Simulation summary

r2SCAN meta-GGA predicts that an In atom (bonded to 6 O; 2.52 Å from the defect) at an O vacancy holding two H (charge +2; as one H on metal and a hydroxyl; the missing O was bonded to 3 In and 1 Zn; nearest metals Zn at 1.7 Å, In at 2.2 Å, In at 2.3 Å, In at 2.5 Å and Zn at 3.0 Å) in amorphous InGaZnO4 (a-InGaZnO4) (remark: not checked against measurements; a learned potential made the glass; without the cell's charged background, about 0.2 eV higher per unit of positive charge; with the core hole its sign may differ) has an initial-state In 1s binding energy relative to the average for indium in the defect-free film of -0.23 eV and an In 1s BE shift (initial state only, same atom, defective minus pristine) of -0.20 eV.

r2SCAN meta-GGA gives wurtzite-type AlN with lutetium substituted on 33.3% of the cation sites ((0001) film at +3% biaxial strain, one quasi-random Al32Lu16N48 cell, single domain) (remark: not checked against measurements) an elastic modulus C11 of 255 GPa, an elastic modulus C12 of 114 GPa, an elastic modulus C13 of 117 GPa, an elastic modulus C33 of 185 GPa and an elastic modulus C44 of 107 GPa.

r2SCAN meta-GGA gives Cl at the Σ5 (210)[001] symmetric tilt grain boundary in fcc Ir (most stable site, one solute atom per 0.83 nm²) a minimum Cl-Ir distance from the solute of 2.41 Å, a Bader charge on the Cl solute atom of -0.35 e and a Voronoi cell volume of the Cl solute of 17.8 Å³.

DFT-LDA gives zinc blende AlN with B on 16.7% of the cation sites (stress-free, one quasi-random Al40B8N48 cell) (remark: not checked against measurements) an E − E_wz of 20.8 meV per formula unit.

B2GP-PLYP-D3(BJ)//ωB97X-D3(BJ) gives gaseous Mo(NtBu)F2 (name: (tert-butylimido)difluoromolybdenum) (remark: the singlet is spin-contaminated, so the true gap may differ much) an E(singlet) − E(triplet) of 0.06 eV.

optB88-vdW//r2SCAN+rVV10 gives the reaction BuCCH → C6H9* + H* (by C-H scission; BuCCH = 1-hexyne) on Mo (110), bare (1.12 nm² cell) (remark: r2SCAN+rVV10 missed its lab check on barriers) a transition-state energy relative to the adsorbed state of 1.12 eV and a transition-state energy relative to the separated reactants of -3.02 eV.

r2SCAN meta-GGA predicts that a Mn-for-Zn substitution in wurtzite zinc oxide [P63mc] (net spin 3 μB at charge +2 and 4 μB at charge +1) (remark: one charge would lose its carrier to a band) has a ΔQ (+2/+1) of 1.78 amu^½ Å and a maximum displacement of any atom between the q = +2 and q = +1 geometries of 0.17 Å.

collision theory for hard spheres 5 Å across gives the gas-phase ligand-exchange reaction ZnCl2 + AlI3 → ZnClI + AlClI2 (remark: not checked against measurements; no saddle was found, and the real rate may be far lower) an upper bound on log10(k_∞/cm³ molecule⁻¹ s⁻¹) at 100 °C of -9.7, an upper bound on log10(k_∞/cm³ molecule⁻¹ s⁻¹) at 200 °C of -9.6, an upper bound on log10(k_∞/cm³ molecule⁻¹ s⁻¹) at 300 °C of -9.6 and an upper bound on log10(k_∞/cm³ molecule⁻¹ s⁻¹) at 400 °C of -9.5.

scalar-relativistic r2SCAN predicts that an isolated pair of neutral Fe and Hf atoms (lowest electronic state found, spin-unrestricted) has an expectation value of S² at a separation of 0.3 Å of 1.40, an expectation value of S² at a separation of 0.35 Å of 6.01, an expectation value of S² at a separation of 0.4 Å of 6.01, an expectation value of S² at a separation of 0.45 Å of 2.01, an expectation value of S² at a separation of 0.5 Å of 2.02 and an expectation value of S² at a separation of 0.6 Å of 2.02.

r2SCAN ΔSCF on r2SCAN+rVV10 geometries predicts that a Cl atom (in Cl3Hf; bonded to Hf; Cl-Hf 2.32 Å) of the adsorbed product of the step HfCl4 → HfCl3* + Cl* on bare bixbyite In2O3(111) (coverage 0.56 per nm²) (remark: its lab check passed, but had no case like this; the product may have lower forms) has a BE(Cl 2p3/2) relative to E_vac of the surface prior to adsorption (single-line experimental calibration) of 203.68 eV.

r2SCAN meta-GGA predicts that P at the coincidence interface of Ru(0001) with Si-terminated 3C-SiC(111) (one solute atom per 0.76 nm², matched at 4:3 surface cells, rotated by 30°, SiC strained by 1.4% and 1.4%) (remark: this method missed its lab check; an idealized interface, with no sites tried inside the SiC; includes a transfer of charge that parted faces wouldn't have) has a Rice-Wang change in work of separation per solute atom, solute on the SiC fracture surface (negative if embrittling) of -1.34 eV and a W_sep(segregated) − W_sep(clean) per unit area, solute on the SiC fracture surface of -0.28 J m⁻².

optB88-vdW//rev-vdW-DF2 gives SiHCl2 adsorbed at the (011) face of IrSi with Si termination (axis convention b < a < c) (remark: the same calculation in rev-vdW-DF2 missed its lab check; some starts fell apart, so it may be short-lived) a formation energy w.r.t. HCl(g) + SiH4(g) + H2(g) of -3.23 eV.

r2SCAN meta-GGA gives an In atom (bonded to 5 O; 3.93 Å from the defect) at an O vacancy holding two H (charge +2; as one H on metal and a hydroxyl; the missing O was bonded to 3 In; nearest metals In at 1.8 Å, In at 2.2 Å, In at 2.3 Å, In at 3.7 Å and In at 3.7 Å) in amorphous oxide of In and Ga in the atomic ratio 3:1 (remark: such values missed their lab check, which had only other elements; a learned potential made the glass) a ¹¹⁵In quadrupole coupling C_Q (eQV_zz/h) of 185 MHz and an EFG tensor asymmetry of 0.65.

ωB97X-D3(BJ) predicts that gaseous HfCl(OH)3 (name: chlorotrihydroxohafnium) has an E_ZPE of 1.030 eV, a lowest harmonic vibrational frequency of 103 1/cm and a maximum harmonic vibrational wavenumber of 4035 1/cm.

DFT (PBEsol) predicts that wurtzite-type AlN with lutetium substituted on 16.7% of the cation sites ((0001) film at 0% biaxial strain, one quasi-random Al40Lu8N48 cell, uniform polarization reversal through the layered hexagonal structure) (remark: not checked against measurements) has a polarization switching barrier of 340.2 meV per formula unit, an energy of the polarization-reversed state with respect to the starting state, for a fixed dopant arrangement of 2.5 meV per formula unit and a ½ΔP on switching, c-axis component of 120.9 μC/cm².

B2GP-PLYP-D3(BJ)//ωB97X-D3(BJ) gives the gas-phase dissociative ionization e⁻ + Ru(PhEt)(cod) → Ru(cod)⁺ + PhEt + 2 e⁻ (PhEt: ethylbenzene, cod: 1,5-cyclooctadiene) (remark: not checked against measurements) a thermochemical threshold at 0 K of 9.31 eV.